Compound, Space group, Method, Lowest zone-center optical phonon frequency (negative if imaginary) [cm⁻¹]
Si13C, "Imm2, orthorhombic", MEAM (force field), 108.9
MoRuCoSi3, "Pmm2, orthorhombic", PET-OMat-S (machine-learned potential), 159.6
C10H6B2F4N4, "C2/m, monoclinic", r²SCAN+D3(BJ), 60.45
Ti5Co4Ag, "P4/mmm, tetragonal", SevenNet-0 (machine-learned potential), 41.58